Computed values

orthorhombic Y₂Pt₃NiGe₄ [C222, no. 21], Y-site La, 1 in 6 by PBEsol -> average nearest-neighbor distance at the 16-coordinate dopant site 3.264 Å, volume change per atom 1.504 %
monoclinic SrPt₃P [C2/m, no. 12], Sr-site La, 1 in 6 by r2SCAN (remark: doubtful: the cells may differ in a second way, such as a distortion that only some of them made, so their differences needn't come from the stated change) -> average nearest-neighbor distance at the 16-coordinate dopant site 3.253 Å, volume change per atom 0.445 %
tetragonal EuIrAl₄Si₂ [P4/mmm, no. 123], Eu-site Zr, 1 in 4 by PBEsol (remark: doubtful: the result may have an error that comes from the set-up or the analysis) -> average nearest-neighbor distance at the 16-coordinate dopant site 3.274 Å
Ag4BiSb [F-43m], Si substituting for Bi, 1 in 4 by r2SCAN -> average nearest-neighbor distance at the 16-coordinate dopant site 3.255 Å, volume change per atom 0.741 %